formula & symmetry & method & remark & result & expt. \\
\hline
Ta & Im-3m & PBEsol & doubtful & Young's modulus (Hill average) 194.1 GPa; transverse speed of sound in a polycrystal 2.064 km/s; elastic Debye temperature 264.7 K & Young's modulus = 190 GPa, transverse speed of sound = 2036 m/s, or 2.036 km/s (293 K), Debye temperature = 240 K (bcc) \\
t-HfO2 & - & r²SCAN & - & Young's modulus (Hill average) 174.7 GPa; elastic constant C11 395.4 GPa; elastic constant C12 246.4 GPa; elastic constant C13 70.10 GPa; elastic constant C33 314.0 GPa & HfO2 (monoclinic, P21/c): Young's modulus = 240 GPa (298 K) \\